Relaxed structures from a DFT study of interstitial Be at the Ga core of the 90° Shockley partial in GaSb (F-43m)

They can include metastable forms and reference structures, such as a clean host or a free molecule. Learned potentials proposed many of the starting structures, and made any amorphous part.

The host after the guest has left (288 Ga and 288 Sb atoms), relaxed in r2SCAN:
576
Lattice="21.2393 -21.3152 0.0118 23.7565 21.3152 -0.032 0 0 17.3492" pbc="T T T"
Sb 22.119 -18.201 0.012
Ga 24.593 -17.296 0.009
Sb 16.975 -14.635 0.011
Sb 24.488 -14.642 0.008
Ga 19.484 -13.744 0.013
Ga 26.958 -13.716 0.006
Sb 11.882 -11.099 0.021
Sb 19.445 -11.083 0.01
Sb 26.922 -11.075 0
Ga 21.952 -10.19 0.005
Sb 21.976 -7.53 0.005
Ga 31.917 -6.705 0.013
Ga 9.311 -6.623 0.018
Ga 16.988 -6.626 0.006
Ga 24.484 -6.64 -0.002
Sb 31.959 -4.054 0.01
Sb 9.226 -3.951 0.016
Sb 17.126 -3.972 0.025
Sb 24.588 -3.98 0.001
Ga 4.142 -3.11 0.014
Ga 1.202 0.456 0.022
Sb 8.281 3.104 0.003
Sb 22.836 3.095 0.016
Sb 38.349 3.064 0.003
Sb 15.608 3.223 0.008
Ga 25.35 4.005 -0.013
Ga 40.845 4.021 -0.011
Sb 33.094 6.6 0.02
Sb 18.106 6.651 0.012
Sb 25.5 6.665 -0.006
Ga 28.018 7.545 -0.003
Ga 35.625 7.52 -0.007
Ga 20.568 7.579 -0.008
Sb 13.135 10.172 -0.014
Sb 20.581 10.222 -0.006
Sb 28.065 10.212 -0.004
Ga 15.62 11.039 0.024
Ga 23.067 11.113 -0.012
Ga 30.582 11.096 0.01
Sb 23.023 13.768 -0.014
Sb 30.56 13.77 -0.005
Ga 18.054 14.574 -0.018
Ga 25.514 14.656 -0.015
Sb 25.403 17.313 -0.021
Ga 20.399 18.184 -0.019
Sb 3.736 -0.457 0.075
Ga 8.619 0.426 0.108
Ga 33.064 3.905 0.065
Ga 18.133 4.002 0.09
Sb 15.585 13.677 0.063
Ga 34.46 -3.265 0.183
Sb 19.811 -0.305 0.266
Ga 15.396 0.62 0.325
Sb 34.975 -0.684 0.688
Ga 13.062 0.603 1.298
Sb 37.614 -0.656 1.915
Sb 13.245 -3.873 2.019
Sb 11.931 3.169 2.049
Sb 30.631 -11.1 2.143
Ga 13.179 -6.563 2.098
Sb 31.085 -0.5 2.114
Sb 23.657 -0.422 2.117
Ga 26.221 0.462 2.083
Ga 42.507 0.474 2.138
Sb 26.618 3.105 2.142
Ga 7.029 4.052 2.131
Ga 9.422 7.589 2.101
Sb 21.65 17.291 2.148
Ga 24.118 18.196 2.147
Sb 18.388 -18.19 2.178
Ga 20.877 -17.287 2.183
Sb 20.753 -14.636 2.178
Sb 28.194 -14.624 2.159
Ga 15.656 -13.794 2.18
Ga 23.244 -13.745 2.175
Sb 15.652 -11.106 2.173
Sb 23.2 -11.091 2.169
Ga 33.134 -10.294 2.159
Ga 10.62 -10.17 2.193
Ga 18.177 -10.201 2.181
Ga 25.69 -10.196 2.17
Sb 33.115 -7.667 2.161
Sb 10.637 -7.471 2.181
Sb 18.213 -7.531 2.187
Sb 25.71 -7.545 2.163
Ga 28.204 -6.671 2.157
Ga 20.732 -6.62 2.171
Sb 5.449 -3.972 2.194
Sb 20.82 -3.956 2.163
Sb 28.291 -4.015 2.155
Ga 37.998 -3.271 2.164
Ga 30.786 -3.158 2.181
Ga 23.35 -3.071 2.161
Ga 7.961 -3.046 2.225
Ga 15.864 -2.989 2.163
Ga 4.987 0.469 2.23
Sb 19.227 2.811 2.183
Sb 4.585 3.113 2.172
Ga 36.929 3.858 2.165
Ga 21.557 4.029 2.154
Ga 29.189 3.961 2.153
Ga 14.401 4.11 2.16
Sb 29.29 6.637 2.158
Sb 36.883 6.567 2.155
Sb 14.377 6.731 2.17
Sb 21.773 6.674 2.158
Ga 16.88 7.544 2.169
Ga 31.834 7.498 2.202
Ga 24.264 7.568 2.16
Sb 16.865 10.181 2.185
Sb 24.309 10.227 2.161
Sb 31.866 10.195 2.177
Ga 19.337 11.087 2.166
Ga 26.81 11.116 2.161
Sb 19.291 13.735 2.166
Sb 26.786 13.779 2.158
Ga 21.764 14.637 2.157
Ga 29.293 14.676 2.166
Sb 23.771 20.856 2.159
Ga 35.589 -6.82 2.272
Sb 16.761 -0.465 2.34
Sb 34.281 3.006 2.287
Sb 35.556 -4.189 2.372
Sb 7.574 -0.386 2.427
Ga 33.533 0.441 2.602
Ga 10.572 0.687 2.569
Sb 12.802 -0.45 3.955
Ga 12.07 -3.043 4.242
Sb 41.224 -0.462 4.245
Sb 19.661 -0.324 4.166
Ga 29.845 0.443 4.233
Ga 38.647 0.451 4.199
Ga 18.053 3.951 4.247
Sb 16.971 -14.649 4.343
Sb 24.482 -14.647 4.345
Ga 19.483 -13.757 4.345
Ga 26.962 -13.763 4.341
Sb 19.448 -11.097 4.341
Sb 26.909 -11.119 4.333
Ga 29.391 -10.253 4.319
Ga 14.39 -10.167 4.332
Ga 21.953 -10.201 4.337
Sb 29.38 -7.621 4.324
Sb 14.409 -7.477 4.309
Sb 21.982 -7.541 4.327
Ga 31.881 -6.854 4.329
Ga 24.485 -6.645 4.329
Sb 31.876 -4.237 4.323
Sb 24.588 -3.99 4.314
Ga 27.093 -3.106 4.317
Ga 19.573 -2.995 4.316
Sb 27.351 -0.452 4.284
Ga 1.233 0.464 4.337
Ga 22.327 0.469 4.258
Sb 15.53 3.108 4.312
Sb 22.838 3.109 4.294
Sb 30.422 3.057 4.349
Sb 38.318 3.096 4.317
Sb 8.234 3.238 4.326
Ga 25.367 3.998 4.31
Ga 40.842 4.007 4.307
Ga 10.699 4.153 4.258
Sb 18.066 6.616 4.33
Sb 25.51 6.666 4.32
Sb 10.672 6.769 4.264
Ga 20.539 7.541 4.325
Ga 35.624 7.501 4.334
Ga 13.159 7.596 4.336
Ga 28.031 7.555 4.322
Sb 13.134 10.219 4.338
Sb 20.567 10.192 4.332
Sb 28.086 10.231 4.324
Ga 23.052 11.096 4.33
Ga 30.608 11.136 4.335
Sb 23.012 13.752 4.327
Sb 30.617 13.827 4.327
Ga 18.056 14.599 4.343
Ga 25.501 14.642 4.324
Sb 25.383 17.298 4.318
Ga 20.407 18.202 4.312
Sb 22.127 -18.199 4.352
Ga 24.6 -17.293 4.358
Sb 11.879 -11.114 4.355
Ga 16.954 -6.62 4.357
Ga 9.386 -6.516 4.359
Sb 39.214 -4.069 4.358
Sb 17.035 -3.958 4.362
Sb 9.4 -3.799 4.365
Ga 4.112 -3.119 4.353
Sb 3.74 -0.461 4.364
Ga 15.334 0.442 4.375
Sb 33.087 6.587 4.403
Ga 15.635 11.029 4.361
Sb 15.608 13.656 4.403
Ga 34.284 -3.291 4.537
Ga 33.045 3.89 4.461
Ga 8.797 0.666 4.712
Sb 33.789 -0.698 5.058
Ga 11.132 0.632 5.772
Sb 31.135 -0.674 6.25
Sb 37.659 -0.504 6.432
Sb 23.636 -0.427 6.426
Ga 26.176 0.478 6.449
Ga 42.484 0.459 6.423
Sb 11.852 3.144 6.385
Sb 18.361 -18.201 6.514
Ga 20.859 -17.303 6.52
Sb 20.742 -14.648 6.518
Sb 28.197 -14.612 6.523
Ga 23.237 -13.759 6.517
Ga 15.704 -13.743 6.512
Sb 15.676 -11.074 6.496
Sb 23.19 -11.104 6.508
Sb 30.636 -11.097 6.489
Ga 33.128 -10.258 6.519
Ga 10.619 -10.178 6.523
Ga 18.199 -10.197 6.51
Ga 25.681 -10.216 6.501
Sb 25.694 -7.567 6.497
Sb 33.112 -7.631 6.526
Sb 10.631 -7.481 6.527
Sb 18.231 -7.537 6.504
Ga 28.188 -6.71 6.495
Ga 13.168 -6.57 6.5
Ga 20.745 -6.625 6.485
Sb 28.243 -4.067 6.491
Sb 5.426 -4.006 6.512
Sb 20.851 -3.96 6.459
Sb 13.223 -3.879 6.503
Ga 30.734 -3.276 6.471
Ga 37.959 -3.169 6.507
Ga 7.923 -3.064 6.521
Ga 23.378 -3.08 6.479
Ga 18.69 0.424 6.527
Sb 4.605 3.121 6.51
Sb 19.129 3.082 6.504
Sb 26.597 3.115 6.487
Ga 14.345 4 6.478
Ga 21.637 3.976 6.479
Ga 29.151 3.997 6.486
Ga 37.037 3.987 6.524
Ga 7.054 4.069 6.529
Sb 14.352 6.65 6.489
Sb 21.76 6.643 6.494
Sb 29.273 6.662 6.499
Sb 36.95 6.655 6.501
Ga 16.845 7.51 6.497
Ga 24.258 7.544 6.49
Ga 31.81 7.536 6.538
Ga 9.434 7.584 6.457
Sb 16.854 10.156 6.526
Sb 24.302 10.206 6.495
Sb 31.856 10.218 6.514
Ga 19.332 11.061 6.5
Ga 26.806 11.094 6.494
Sb 19.299 13.707 6.498
Sb 26.775 13.758 6.491
Ga 21.763 14.644 6.494
Ga 29.28 14.648 6.491
Sb 21.653 17.303 6.487
Ga 24.125 18.207 6.488
Sb 23.792 20.869 6.471
Ga 35.598 -6.806 6.575
Sb 35.564 -4.175 6.643
Ga 15.82 -3.012 6.552
Sb 7.35 -0.444 6.639
Ga 4.867 0.461 6.553
Sb 34.516 3.059 6.63
Sb 16.074 -0.353 6.778
Ga 35.228 0.485 6.937
Sb 11.075 -0.435 8.265
Ga 30.1 0.447 8.523
Sb 14.447 -7.521 8.646
Ga 11.716 -3.035 8.572
Sb 20.004 -0.463 8.648
Sb 27.504 -0.452 8.554
Sb 41.38 -0.465 8.629
Ga 38.895 0.436 8.554
Ga 22.511 0.46 8.63
Sb 30.462 3.087 8.626
Ga 10.706 4.088 8.575
Sb 10.663 6.714 8.616
Sb 22.128 -18.203 8.688
Ga 24.604 -17.302 8.689
Sb 16.975 -14.636 8.687
Sb 24.493 -14.646 8.684
Ga 19.487 -13.748 8.69
Ga 26.962 -13.718 8.682
Sb 11.881 -11.101 8.696
Sb 19.448 -11.087 8.684
Sb 26.924 -11.076 8.673
Ga 14.405 -10.198 8.671
Ga 21.954 -10.191 8.673
Ga 29.415 -10.204 8.657
Sb 29.425 -7.561 8.667
Sb 21.978 -7.53 8.662
Ga 31.919 -6.707 8.688
Ga 9.301 -6.633 8.696
Ga 16.986 -6.648 8.676
Ga 24.487 -6.644 8.663
Sb 31.96 -4.056 8.684
Sb 39.204 -4.099 8.652
Sb 9.212 -3.967 8.704
Sb 17.106 -3.989 8.671
Sb 24.595 -3.982 8.652
Ga 4.147 -3.101 8.694
Ga 19.658 -3.108 8.659
Ga 27.106 -3.096 8.655
Ga 1.236 0.454 8.709
Sb 8.285 3.112 8.668
Sb 22.853 3.106 8.66
Sb 38.349 3.064 8.679
Sb 15.539 3.23 8.694
Ga 33.064 3.904 8.737
Ga 25.375 4.007 8.662
Ga 40.846 4.02 8.666
Ga 18.02 4.056 8.67
Sb 33.094 6.599 8.694
Sb 18.077 6.688 8.68
Sb 25.499 6.666 8.666
Ga 28.019 7.543 8.672
Ga 35.624 7.518 8.667
Ga 13.149 7.553 8.653
Ga 20.562 7.564 8.663
Sb 13.135 10.179 8.658
Sb 20.579 10.212 8.673
Sb 28.061 10.208 8.67
Ga 15.62 11.04 8.694
Ga 23.064 11.11 8.663
Ga 30.578 11.091 8.686
Sb 15.586 13.678 8.737
Sb 23.024 13.766 8.662
Sb 30.553 13.762 8.671
Ga 18.055 14.576 8.657
Ga 25.516 14.658 8.661
Sb 25.409 17.316 8.656
Ga 20.4 18.185 8.657
Sb 3.784 -0.444 8.771
Ga 8.605 0.437 8.778
Ga 34.46 -3.268 8.858
Ga 14.95 0.675 9.036
Sb 34.972 -0.686 9.363
Ga 12.676 0.664 10.052
Sb 37.61 -0.656 10.59
Sb 13.238 -3.866 10.694
Ga 26.275 0.461 10.747
Sb 11.892 3.155 10.717
Sb 28.2 -14.622 10.834
Ga 23.249 -13.745 10.848
Sb 15.652 -11.107 10.849
Sb 23.201 -11.089 10.841
Sb 30.633 -11.099 10.82
Ga 33.135 -10.294 10.837
Ga 25.692 -10.196 10.843
Sb 33.115 -7.667 10.838
Sb 25.709 -7.543 10.836
Ga 20.744 -6.656 10.843
Ga 28.204 -6.669 10.832
Ga 13.178 -6.556 10.777
Sb 20.866 -3.997 10.843
Sb 28.29 -4.012 10.828
Ga 37.997 -3.27 10.839
Ga 15.873 -3.051 10.824
Ga 23.391 -3.093 10.829
Sb 31.073 -0.498 10.782
Sb 23.734 -0.444 10.79
Ga 42.516 0.475 10.814
Sb 4.605 3.104 10.848
Sb 19.162 3.103 10.844
Sb 26.636 3.107 10.817
Ga 36.928 3.857 10.839
Ga 21.658 4 10.838
Ga 29.203 3.964 10.828
Ga 7.042 4.056 10.807
Ga 14.303 4.148 10.82
Sb 29.295 6.639 10.832
Sb 36.883 6.567 10.83
Sb 21.768 6.657 10.836
Ga 9.427 7.591 10.778
Ga 16.863 7.562 10.85
Ga 24.265 7.561 10.836
Sb 24.306 10.221 10.836
Ga 19.338 11.089 10.842
Ga 26.809 11.114 10.837
Sb 19.292 13.736 10.841
Sb 26.787 13.778 10.834
Ga 21.765 14.639 10.832
Ga 29.294 14.679 10.842
Sb 21.653 17.292 10.823
Ga 24.121 18.198 10.822
Sb 23.783 20.858 10.835
Sb 18.393 -18.189 10.853
Ga 20.885 -17.289 10.858
Sb 20.757 -14.638 10.854
Ga 15.656 -13.795 10.855
Ga 10.622 -10.169 10.869
Ga 18.178 -10.209 10.855
Sb 10.638 -7.471 10.858
Sb 18.216 -7.539 10.859
Ga 35.59 -6.823 10.948
Sb 5.455 -3.97 10.871
Ga 30.786 -3.158 10.853
Ga 7.962 -3.027 10.913
Sb 16.426 -0.436 10.92
Ga 18.917 0.449 10.857
Ga 5.088 0.461 10.929
Sb 14.368 6.756 10.85
Ga 31.838 7.5 10.877
Sb 16.862 10.193 10.862
Sb 31.868 10.196 10.852
Sb 35.555 -4.19 11.047
Sb 34.279 3.005 10.96
Sb 7.679 -0.363 11.111
Ga 33.524 0.441 11.272
Sb 12.695 -0.389 12.577
Ga 12.085 -2.983 12.916
Sb 41.221 -0.463 12.914
Ga 29.85 0.444 12.913
Ga 38.645 0.452 12.871
Ga 10.689 4.117 12.909
Sb 10.669 6.741 12.935
Sb 22.136 -18.199 13.027
Ga 24.611 -17.297 13.028
Sb 16.971 -14.649 13.017
Sb 24.486 -14.648 13.019
Ga 19.483 -13.756 13.018
Ga 26.966 -13.763 13.016
Sb 11.883 -11.109 13.03
Sb 19.449 -11.096 13.018
Sb 26.909 -11.118 13.01
Ga 29.393 -10.255 12.997
Ga 14.395 -10.158 13.008
Ga 21.956 -10.203 13.012
Sb 29.379 -7.622 13.001
Sb 14.416 -7.464 12.984
Sb 21.984 -7.545 13.013
Ga 31.879 -6.853 13.005
Ga 16.967 -6.613 13.026
Ga 24.487 -6.649 13.005
Ga 9.389 -6.508 13.034
Sb 31.872 -4.236 12.999
Sb 39.213 -4.07 13.032
Sb 24.599 -3.993 13.002
Sb 17.062 -3.945 13.038
Sb 9.417 -3.796 13.036
Ga 4.115 -3.117 13.027
Ga 19.641 -3.087 13.015
Ga 27.102 -3.103 12.995
Sb 3.77 -0.455 13.035
Sb 27.357 -0.449 12.973
Ga 1.256 0.464 13.008
Ga 22.564 0.454 13.002
Sb 15.467 3.098 12.957
Sb 22.874 3.109 13.004
Sb 30.427 3.059 13.027
Sb 38.317 3.097 12.991
Sb 8.225 3.226 13.011
Ga 17.958 3.98 13.019
Ga 25.395 4.006 12.991
Ga 40.842 4.007 12.98
Sb 18.052 6.635 13.015
Sb 25.518 6.671 12.998
Ga 20.539 7.532 13.007
Ga 35.626 7.505 13.01
Ga 13.148 7.591 13.021
Ga 28.038 7.56 12.996
Sb 13.129 10.215 13.02
Sb 20.566 10.186 13.004
Sb 28.089 10.234 12.999
Ga 15.631 11.023 13.045
Ga 23.05 11.094 13.005
Ga 30.611 11.14 13.01
Sb 23.012 13.751 13.001
Sb 30.621 13.83 13.002
Ga 18.053 14.598 13.017
Ga 25.502 14.643 12.999
Sb 25.386 17.299 12.993
Ga 20.406 18.202 12.985
Sb 20.034 -0.447 13.054
Ga 15.185 0.433 13.072
Ga 33.048 3.892 13.137
Sb 33.09 6.59 13.078
Sb 15.606 13.652 13.081
Ga 34.282 -3.29 13.211
Ga 8.799 0.66 13.388
Sb 33.786 -0.697 13.73
Ga 11.095 0.68 14.371
Sb 31.135 -0.672 14.931
Ga 30.732 -3.274 15.148
Sb 37.659 -0.505 15.104
Ga 42.479 0.459 15.089
Sb 11.851 3.153 15.058
Ga 14.351 3.989 15.15
Ga 9.44 7.567 15.128
Sb 23.785 20.868 15.129
Sb 18.36 -18.201 15.186
Ga 20.858 -17.301 15.19
Sb 20.741 -14.646 15.192
Sb 28.198 -14.614 15.203
Ga 23.236 -13.757 15.188
Ga 15.704 -13.741 15.185
Sb 15.678 -11.071 15.171
Sb 23.189 -11.102 15.186
Sb 30.638 -11.11 15.166
Ga 33.125 -10.259 15.199
Ga 10.623 -10.172 15.198
Ga 18.199 -10.188 15.184
Ga 25.679 -10.213 15.176
Sb 25.692 -7.565 15.178
Sb 33.11 -7.632 15.203
Sb 10.639 -7.473 15.198
Sb 18.232 -7.527 15.183
Ga 28.185 -6.707 15.171
Ga 13.174 -6.55 15.175
Ga 20.751 -6.628 15.18
Sb 28.241 -4.064 15.174
Sb 5.429 -4.007 15.184
Sb 20.863 -3.971 15.193
Sb 13.231 -3.856 15.171
Ga 37.957 -3.17 15.18
Ga 7.927 -3.066 15.179
Ga 23.388 -3.081 15.169
Ga 15.844 -3.037 15.248
Sb 23.703 -0.434 15.2
Ga 4.87 0.46 15.242
Ga 26.217 0.479 15.166
Sb 4.604 3.119 15.191
Sb 19.148 3.074 15.185
Sb 26.607 3.12 15.175
Ga 21.649 3.984 15.182
Ga 29.156 4.001 15.165
Ga 37.037 3.988 15.199
Ga 7.052 4.066 15.202
Sb 14.357 6.641 15.17
Sb 21.768 6.648 15.173
Sb 29.279 6.666 15.176
Sb 36.951 6.656 15.176
Ga 16.85 7.503 15.199
Ga 24.265 7.549 15.168
Ga 31.814 7.54 15.213
Sb 16.854 10.151 15.211
Sb 24.305 10.209 15.169
Sb 31.86 10.223 15.188
Ga 19.331 11.061 15.172
Ga 26.808 11.096 15.169
Sb 19.297 13.706 15.17
Sb 26.777 13.759 15.165
Ga 21.762 14.643 15.167
Ga 29.282 14.648 15.165
Sb 21.651 17.302 15.159
Ga 24.122 18.207 15.159
Ga 35.596 -6.806 15.251
Sb 35.562 -4.175 15.318
Sb 7.358 -0.447 15.309
Sb 16.228 -0.392 15.345
Ga 18.848 0.4 15.285
Sb 34.516 3.06 15.306
Ga 35.228 0.486 15.609
Sb 11.175 -0.385 16.934
Ga 30.108 0.447 17.213
Ga 38.896 0.436 17.225
Ga 10.7 4.074 17.244
Ga 14.406 -10.193 17.344
Ga 29.414 -10.207 17.329
Sb 29.424 -7.563 17.34
Sb 14.453 -7.515 17.316
Sb 39.203 -4.101 17.325
Ga 27.1 -3.094 17.338
Ga 11.737 -3.016 17.259
Ga 19.65 -2.953 17.334
Sb 27.518 -0.452 17.265
Sb 41.38 -0.466 17.299
Ga 22.365 0.445 17.318
Sb 30.462 3.088 17.306
Sb 10.667 6.702 17.298
Ga 13.155 7.543 17.33
